Crystal; Symmetry; Case; Theory; Remark; Result
amorphous mixed oxide of indium, gallium and zinc in the atomic proportions 2:1:2; -; "In atom (bonded to 6 O; 2.64 Å from the defect) at interstitial H (charge -1; as a hydroxyl; nearest metals In at 2.6 Å, In at 2.6 Å, Zn at 2.7 Å, Zn at 2.8 Å and Zn at 3.0 Å)"; r2SCAN; "such values missed their lab check, which had only other elements; a learned potential made the glass; it may ionize in a larger cell; metals trap two of the electrons, and in HSE06 such forms are almost never as stable as charge +1; includes a lasting rearrangement of the glass"; "QCC C_Q for In-115 107 MHz; quadrupole asymmetry parameter η 0.86"
Ti:HfO2 in the antipolar Pbca phase, 6.25 cation% Ti; -; on a (111) polar-phase template at +1% epitaxial strain, in its own energetically favored orientation, one Hf30Ti2O64 quasirandom configuration; r2SCAN+rVV10; -; "mean q_B(Ti) 2.36 e; mean q_B(Hf) 2.73 e; mean q_B(O) -1.35 e"
OH-terminated amorphous InGaZnO4 (6.9 OH nm⁻²); -; "tetrakis(dimethylamido)hafnium adsorbed on a full inhibitor layer of butanethiol (bound by BuSH + OH* → C4H9S* + H2O; 5.2 per nm²), less one molecule per cell,, supercell area of 1.16 nm²"; optB88-vdW//r2SCAN+rVV10; "not checked against measurements; one patch of a glass that a learned potential made; the slab has a lower form"; molecular adsorption energy (negative if bound) -0.90 eV
cluster of 3 Ti atoms on the clean (100) surface of distorted cubic TaN; -; -; PBEsol; "a soft, vacancy-free slab, unlike the real crystal; the same calculation in r2SCAN+rVV10 missed its lab check; reactions weren't searched for, so a lower one may exist"; energy of the surface-bond-breaking configuration relative to the lowest-energy intact configuration -0.91 eV
N_O defect in a-In-Ga-O (In/Ga = 1/5); -; at an O position whose bonds measured 1.82 and 1.85 Å to Ga and 2.13 Å to In before the defect was introduced; HISS; "a learned potential made the glass; not checked against measurements, and a related check on crystals missed; one site in one model"; "(-/+) transition level below the conduction band 1.81 eV; (-/+) transition level above the valence band 2.23 eV"
α-quartz SiO2(0001) with a geminal silanol density of 9.7 nm⁻²; -; "surface O atom (bonded to Si, and to W of the adsorbate; accepting an H bond from O; 0.3 Å above the adsorbate-free surface's top heavy atom) beside reacted W(NtBu)2(NMe2)2 (turned into C12H31N4W (with H from the slab, on O)), adsorbed at a surface density of 0.70 × 10¹⁴ per cm²"; r2SCAN ΔSCF on r2SCAN+rVV10 geometries; "its lab check passed, but had no case like this; other products may be lower"; "O 1s XPS binding energy referred to the vacuum level of the surface before adsorption and calibrated to a single measured peak 536.27 eV; E_B(O 1s) − E_B(substrate O 1s) -1.73 eV; initial-state term of ΔE_B(O 1s) relative to the substrate line -0.92 eV; final-state (screening) contribution to the O 1s binding energy shift from the substrate line -0.81 eV"
amorphous ternary oxide containing indium and gallium in a mole ratio of 1 to 1; -; "Ga atom (bonded to 6 O; to 5 O without the defect; 2.96 Å from the defect) at interstitial H (charge +1; as a hydroxyl; nearest metals In at 2.6 Å, Ga at 2.8 Å, In at 2.8 Å, Ga at 3.0 Å and Ga at 3.0 Å)"; r2SCAN; "such values missed their lab check; a learned potential made the glass"; "⁷¹Ga QCC (C_Q) -7.0 MHz; quadrupole asymmetry parameter η 0.77"
hexagonal gallium mononitride (GaN); P63mc; WZ, isotropic in-plane tensile strain in (0001), out-of-plane σ_zz = 0; RPBE; -; "in-plane Cauchy stress (σ_1 + σ_2)/2 under 12% biaxial strain 25.7 GPa; in-plane Cauchy stress (σ_1 + σ_2)/2 under 14% biaxial strain 26.9 GPa; in-plane Cauchy stress (σ_1 + σ_2)/2 under 16% biaxial strain 27.4 GPa; in-plane Cauchy stress (σ_1 + σ_2)/2 under 17% biaxial strain 27.4 GPa; in-plane Cauchy stress (σ_1 + σ_2)/2 under 18% biaxial strain 17.3 GPa"
N_O defect in a-In-Zn-O (In/Zn = 5/1); -; at an O site with original In–O bond lengths of 2.04, 2.07 and 2.11 Å; HSE06; "a learned potential made the glass; not checked against measurements, and a related check on crystals missed; one site in one model"; "energy of reaction of ½N2 with the oxygen vacancy of charge 0 to give a filled site of charge -1 (Fermi level at the bottom of the conduction band, negative if energetically favourable) 1.91 eV; energy of reaction of ½N2 with the oxygen vacancy of charge +2 to give a filled site of charge -1 (Fermi level at the bottom of the conduction band, negative if energetically favourable) 2.09 eV"
the reaction Al(N(CH3)2)2(Cp)* → Al(N(CH3)2)2* + (Cp)* on Al/Ir-terminated IrAl(110); -; -; harmonic transition-state theory on rev-vdW-DF2; "this method missed its lab check on barriers; the barrier may be too low, as DFT didn't follow the whole path"; "log10 of the rate constant of the forward reaction in s⁻¹ at 200 °C 8.0; log10 of the rate constant of the forward reaction in s⁻¹ at 300 °C 9.0; log10 of the rate constant of the forward reaction in s⁻¹ at 400 °C 9.7; log₁₀(k_−1/s⁻¹), reverse step, per site with θ = 1 for each reacting adsorbate, T = 300 °C 5.0; log10 of the reaction probability per gas-surface collision at 300 °C 0.0"
Ba-doped rock-salt MgO (4 Ba replacing Mg in 16 formula units); -; single quasi-random supercell, zero stress; HSE06 on r2SCAN+rVV10 geometries; "not checked against measurements; the rock-salt cell is probably only metastable; the rock-salt cell is partly reconstructed"; energy relative to 0.75 rock-salt MgO + 0.25 rock-salt BaO 528.8 meV per formula unit
fcc Rh(110) roughened by a half-monolayer strip of its own atoms between two straight steps; -; step-to-step spacing L ≈ 15.2 Å, 82 Å² periodic surface cell; r2SCAN; not checked against measurements; "k∥-conserving fraction of electron reflection 0.46; electron interband reflection coefficient 0.37"
Cl solute at the Σ13 (431)/[-111] symmetrical tilt grain boundary of fcc Cu; -; substitutional at a Cu site 0.9 Å from the GB plane, one solute per 0.98 nm²; r2SCAN; this method missed its lab check; E_seg vs. substitutional solute in bulk Cu (E_seg < 0: segregation favored) -0.92 eV
CuBe2; Fd-3m; (001) top surface, current along [110], single crystal with fully diffuse surfaces; r2SCAN + a Boltzmann size-effect model; "not checked against measurements; its bulk resistivity comes from a calculation that missed its lab check"; "electrical resistivity at T = 295 K for a square cross-section interconnect line with 5 nm width 27.6 micro-ohm cm; electrical resistivity at T = 295 K for a square cross-section interconnect line with 10 nm width 16.5 micro-ohm cm; electrical resistivity at T = 295 K for a square cross-section interconnect line with 20 nm width 10.7 micro-ohm cm"
gas-phase reaction La(NEtMe)3 → LaH(NEtMe)2 + MeN=CHMe; -; -; PBE0-D3(BJ); "not checked against measurements; the saddle lies below the separated products"; "ΔH‡ (298 K), one step 95.4 kJ mol⁻¹; one-step activation entropy at 298 K and 1 bar -5 J/(mol K)"
adsorbed atomic H on Ni/Si-terminated, (111)-oriented NiSi predosed with O to a coverage of 10.4 × 10¹⁴ atoms/cm²; -; A = 1.16 nm²; optB88-vdW//rev-vdW-DF2; "the same calculation in rev-vdW-DF2 missed its lab check on clean surfaces; the surface itself rearranges; the layer rearranges into a lower form than its reference; the layer has a lower arrangement that the search missed; the search may have missed a lower arrangement of the layer; may include a further rebuilding of the surface"; "energy of formation from H2(g) -0.32 eV; ΔE_ads relative to the clean surface (positive = weaker adsorption) 0.29 eV"
gas-phase reaction Ti(OH)3 → Ti(OH)2 + OH; -; -; a collision-limit estimate on r2SCAN-D4//PBE0-D3(BJ); not checked against measurements; "upper-limit estimate of log10(k_∞ / s⁻¹) at T = 200 °C -37.8; upper-limit estimate of log10(k_∞ / s⁻¹) at T = 300 °C -28.4; upper-limit estimate of log10(k_∞ / s⁻¹) at T = 400 °C -21.7"
Mg2Cu3Si; P63/mmc; averaged over orientations, single crystal with fully diffuse surfaces; PBEsol + a Boltzmann size-effect model; "not checked against measurements; its bulk resistivity comes from a calculation that missed its lab check"; "film resistivity ρ at t = 5 nm, T = 295 K 23.5 micro-ohm cm; film resistivity ρ at t = 10 nm, T = 295 K 16.1 micro-ohm cm; film resistivity ρ at t = 20 nm, T = 295 K 12.0 micro-ohm cm; film resistivity ρ at t = 50 nm, T = 295 K 9.41 micro-ohm cm"
amorphous In-Ga-Zn oxide (In:Ga:Zn = 2:2:1); -; "O atom (bonded to 1 In and 2 Ga; 3.24 Å from the defect) at interstitial H (charge -1; as a hydroxyl; nearest metals Ga at 2.6 Å, In at 2.6 Å, Ga at 2.6 Å, In at 2.7 Å and Ga at 3.1 Å)"; LAK on r2SCAN geometries; "such values missed their lab check; a learned potential made the glass; it may ionize in a larger cell; metals trap two of the electrons, and in HSE06 such forms are almost never as stable as charge +1"; C_Q(¹⁷O) 5.14 MHz
Br atom transfer from adsorbed TaBr2 to the Al-terminated Al3Ta(110) surface, leaving TaBr*; -; -; r2SCAN+rVV10//rev-vdW-DF2; the same calculation in rev-vdW-DF2 missed its lab check; barrier height from the adsorbed reactant to the transition state 0.72 eV
gaseous W(CO)(N2)⁻; -; doublet, anion of: carbonyl(dinitrogen)tungsten; ωB97X-D3(BJ); -; "vibrational zero-point energy 0.416 eV; lowest normal-mode frequency (harmonic) 90 cm-1; highest vibrational frequency in the harmonic approximation 2004 cm-1"
electron-attachment-induced fragmentation of vapor-phase BBr2(SH) into BBr(SH)⁻ and neutral Br; -; -; CCSD(T)//ωB97X-D3(BJ); not checked against measurements; thermochemical threshold at 0 K 2.83 eV
amorphous Ga-Zn oxide (Ga:Zn = 5:1); -; "O atom (bonded to 2 Ga and 2 Zn; 2.88 Å from the defect) at interstitial H (charge -1; as H on metal; nearest metals Ga at 1.6 Å, Ga at 2.5 Å, Ga at 2.8 Å, Ga at 3.0 Å and Ga at 3.3 Å)"; HSE06 on r2SCAN geometries; "such values missed their lab check; a learned potential made the glass; usually not the lowest form at this charge; the sign means little, as η is near 1"; C_Q(¹⁷O) 2.42 MHz
gaseous cyclo[C(C(CH3)2)CHCHC(CH2)CHCH]; -; p = 10 Pa, p(N2) = 100 Pa; unimolecular rate theory on ωB97M(2)//PBE0-D3(BJ); "the same calculation in ωB97M-V missed its lab check on main-group rates; faster routes may be missing"; "log10 of an upper bound on the summed rates of all one-step unimolecular decomposition channels in s⁻¹ at 100 °C -22.9; log10 of an upper bound on the summed rates of all one-step unimolecular decomposition channels in s⁻¹ at 200 °C -14.5; log10 of an upper bound on the summed rates of all one-step unimolecular decomposition channels in s⁻¹ at 300 °C -8.9; log10 of an upper bound on the summed rates of all one-step unimolecular decomposition channels in s⁻¹ at 400 °C -5.0; lower-limit temperature for total one-step unimolecular decomposition at 0.01 s⁻¹ 505 °C"
Mg/Zr co-doped rocksalt AlN with 8.33% Mg and 8.33% Zr on the cation sites; -; stress-free, Al40Mg4Zr4N48 SQS supercell, one configuration; HSE06 on r2SCAN+rVV10 geometries; not checked against measurements; "valence-band-edge shift from the wurtzite phase, referenced to the anions 0.49 eV; lowest unoccupied level relative to that of the wurtzite phase, aligned at the anions -0.20 eV"
freestanding Hf0.5Zr0.5O2 membrane with (111) faces and 4 cation layers, derived from the polar oIII polymorph (Pca2_1); -; P along c, Hf and Zr ordered on alternate planes, 1×2 in-plane supercell, transfer of 1 O²⁻ per 91 Å² from the negative side to the positive side; r2SCAN+rVV10; "the same calculation in HSE06 missed its lab check; the k-mesh can miss a band edge"; "ionization energy (IE) from the bulk VBM at the face with positive polarization charge 7.32 eV; bulk-referenced IP on the negative side of the polarization 7.14 eV"
W-doped polar orthorhombic (Pca2_1) HfO2 with W on 12.5% of the cation sites and compensating vacancies on 6.25% of the cation sites; -; σ = 0, Hf26W4O64 SQS (one configuration), monodomain, direction 1 = longest axis, direction 3 = +P defined from the fluorite structure; r2SCAN+rVV10; "not checked against measurements; uncertain, as one strain is very soft"; "d33 piezoelectric coefficient -2.9 pm/V; d31 piezoelectric coefficient -12.8 pm/V; d32 piezoelectric coefficient -1.8 pm/V; d15 piezoelectric coefficient -12.1 pm/V; d24 piezoelectric coefficient 5.3 pm/V"
β-trisilicon tetranitride; -; Si vacancy defect, total spin moment of 1 μB in the -1 charge state and 0 μB in the -2 charge state; r2SCAN; "from an extrapolated curve; such barriers missed their lab check, and real ones can be far lower"; "classical electron trapping barrier from configuration-coordinate potential energy curves, defect charge -1 before capture 2.22 eV; Marcus barrier height for hole trapping at the defect with charge -2 0.08 eV"
the reaction MoO2Cl* → MoOCl* + O* on Mo(111); -; -; rev-vdW-DF2; this method missed its lab check; barrier height from the adsorbed reactant to the transition state 0.93 eV
WSi2; I4/mmm; free-standing 1.26 nm diameter [110] nanowire, 42 atoms per repeat, as W14Si28; r2SCAN; "magnetic here, unlike the bulk, perhaps spuriously; functionals differ widely on its moments; its moments gain little, and may vanish with more k-points"; "highest atom-resolved magnetic moment 0.68 μB; minimum local magnetic moment (negative if antiparallel to the largest) -0.02 μB; net magnetic moment per 42-atom cell (sum of atomic moments) 1.22 μB"
clean germanium (001) surface with a 2×1 reconstruction; -; "reaction Sb (second layer) + Ge (top layer) → Sb (top layer) + Ge (second layer) (direct exchange between the top two layers; the two bonded atoms swap places directly, with no adatom or vacancy to help), surface supercell of 2.56 nm²"; RPBE//r2SCAN+rVV10; "not checked against measurements; a bare dimer is flat rather than buckled in some state; the reference surface relaxed to a lower form"; E_rxn -0.51 eV
monoclinic HfO2; P21/c; vacancy of O, on the O site with 3 Hf neighbours at a mean 2.08 Å, net spin 1 μB at charge +1 and 0 μB at charge 0, in a metastable form at charge 0; r2SCAN; -; "ΔQ (+1/0) 3.34 amu^½ Å; largest atomic displacement between the +1 and 0 charge states 0.17 Å"